[GGA-PBE] CaCdSn6S8 in P-42m, on the lattice of CaCdZn6S8: density of states within about 0.4 eV of the Fermi level = 0.441 states/eV per atom
[GGA-PBE] KNaGeAs2 in Ima2: energy of formation = -0.3 eV/atom